{"compound": "HgZn2BeTe4", "space_group": "I-42m", "method": "r2SCAN+rVV10", "bulk modulus [GPa]": 52}
{"compound": "Ti4AlGeSi6", "space_group": "P-1, No. 2", "method": "r²SCAN", "bulk modulus [GPa]": 140}
{"compound": "Ti2Fe3Co8Si3", "space_group": "P4/mmm, No. 123", "method": "r²SCAN", "bulk modulus [GPa]": 211}
{"compound": "CsSc17Hf8Se28S14", "space_group": "C2/m", "method": "r2SCAN+rVV10", "bulk modulus [GPa]": 25}
{"compound": "Sr5TeSe4", "space_group": "R-3m, No. 166", "method": "r2SCAN+rVV10", "bulk modulus [GPa]": 44}
{"compound": "MgInAlSiO6", "space_group": "P2_1, No. 4", "method": "r²SCAN", "bulk modulus [GPa]": 234}
{"compound": "RhTiCl6", "space_group": "C2, No. 5", "method": "r2SCAN+U", "bulk modulus [GPa]": 20}
{"compound": "IrPt4Cu9Ga2", "space_group": "I4/mmm, No. 139", "method": "r2SCAN+rVV10", "bulk modulus [GPa]": 205}
{"compound": "Co2MnSn", "space_group": "Fm-3m", "method": "r²SCAN", "bulk modulus [GPa]": 173}
{"compound": "Th3Pt5", "space_group": "P-62m, No. 189", "method": "r²SCAN", "bulk modulus [GPa]": 151}
{"compound": "TlBi2Te4", "space_group": "R-3m, No. 166", "method": "r2SCAN+rVV10", "bulk modulus [GPa]": 34}
{"compound": "CsBe11Hf12VTe12", "space_group": "Cm, No. 8", "method": "r2SCAN+rVV10", "bulk modulus [GPa]": 28}